KNa2CaH5 [Immm, no. 71]; r2SCAN meta-GGA (remark: doubtful); hole effective mass mh* harmonically averaged over directions 1.564 mₑ
AgAlTe2 [I-42d], -1.6% biaxial strain in the (110) plane; r2SCAN meta-GGA (remark: without LO-TO splitting); highest Γ-point phonon frequency 320 cm⁻¹